{"compound": "ordered In0.75Al0.25As", "space_group": "P-43m", "system": "Ta(In) defect, an ordered alloy", "method": "DD-RSH-CAM", "nearest-neighbor Ta-As distance (charge state +2) [Å]": 2.49, "distance of the Ta atom from the lattice site, charge +2 [Å]": 0.02}